{"compound": "WMoSTe₃", "space_group": "Cm", "system": "atomically thin sheet, thickness of 2 layers", "method": "PBE+D3(BJ)", "remark": "doubtful", "electron affinity (EA) [eV]": 4.3}
{"compound": "Ga4P2AsSb", "space_group": "R3m", "system": "(11-20) surface, 8.1 Å film", "method": "GGA-PBE", "ionisation energy [eV]": 5.0}
{"compound": "(110) zinc-blende gallium mononitride surface", "space_group": "F-43m", "system": "t_film = 11.0 Å", "method": "PBE0@PBE", "electron affinity (EA) [eV]": 3.3, "measured": "GaN (P63mc): electron affinity = 4.11 eV"}
{"compound": "Ta₃NiSi₄", "space_group": "Pm", "system": "As atom occupying a Si lattice site (next to 2 Ni, 3 Si and 4 Ta), 6.25% As-doped", "method": "GGA-PBEsol", "lattice parameter a [Å]": 4.901, "length of lattice vector b [Å]": 3.788, "c [Å]": 6.353, "mean dopant–neighbour distance over the 9 closest atoms [Å]": 2.589, "volume change per atom [%]": 0.707}
{"compound": "Ge3Si7", "space_group": "Cm", "system": "Sb substituting for Ge (site 1 of 3), 1 in 9", "method": "SevenNet-l3i5 (machine-learned potential)", "substitutional energy [eV]": 0.8}
{"compound": "MgZnO2", "space_group": "P3m1", "system": "(11-20) surface, 8.2 Å film", "method": "PBEsol+D3(BJ)", "E_surf [J/m^2]": 1.8}
{"compound": "MoCoSi", "space_group": "F-43m", "method": "GGA-PBE", "largest atomic spin magnetic moment [μB]": 0.446}
{"compound": "C40 TaSi2", "space_group": "P6422", "system": "(0001) surface, 4.4 Å film", "method": "GGA-PBEsol", "E_surf [J/m^2]": 2.4}
{"compound": "(10-10) Hf₂ZrC₃ surface", "space_group": "P-3m1", "system": "t_film = 8.5 Å", "method": "GGA-PBEsol", "E_surf [J/m^2]": 4.2}
{"compound": "GeSiCSn", "space_group": "R3m", "method": "PBE+D3", "remark": "doubtful: it includes the strain energy of another functional's geometry", "ΔH_f [eV atom⁻¹]": 0.4}
{"compound": "Si₃CGe₂", "space_group": "P3m1", "system": "Ga atom occupying a Si lattice site (next to 3 C and 1 Ge), with 8.33% gallium and +2.25% equibiaxial strain parallel to (0001) in the ordered crystal's frame", "method": "DFT-LDA", "near-Fermi-level density of states (DOS, window half-width ≈ 0.4 eV) [states/eV per atom]": 0.123}
{"compound": "Bi4Sb2Te9", "space_group": "C2/m", "system": "sheet, 1 layer", "method": "PBE+D3(BJ)", "electron affinity (EA) [eV]": 4.3}